DFT results

| Crystal | Space group | Method | Volume-specific absorption cross-section σ_abs/V of a small sphere in H₂O (400–700 nm) [μm²/μm³] | Volume-specific absorption cross-section σ_abs/V of a small sphere in H₂O (700–1350 nm) [μm²/μm³] |
|---|---|---|---|---|
| Sc2PdAgGa4 | Amm2 | r²SCAN | 14 | 4.7 |
| Zr3Ir2PdZn2Al | Amm2, #38 | r²SCAN | 14 | 5.9 |
| BaCu2Sn | R-3m, #166 | r²SCAN | 23 | 6.5 |
| FePt4 | R-3m, #166 | r²SCAN | 12 | 2.6 |